FeNb4V3Se20 (Pm) by r²SCAN+rVV10 → E_form -0.8 eV/atom
triclinic VMg16Sr7O24 (No. 1) by PBE0 → E_form -2.7 eV/atom
tetragonal Sn16Zn15CSb32 (No. 81) by HSEsol → E_form 0.0 eV/atom
orthorhombic RuB4 (ruthenium tetraboride) (No. 58) by r²SCAN+rVV10 → E_form 0.0 eV/atom
rhombohedral Ti3Y4GeO14 (No. 166) by r²SCAN → E_form -3.4 eV/atom
AgMg2GaS4 (I-42m) by r²SCAN → E_form -1.1 eV/atom
rhombohedral In3ScS6 (No. 146) by r²SCAN → E_form -1.1 eV/atom
triclinic Hf7ReP16O56 (No. 1) by r²SCAN → E_form -2.8 eV/atom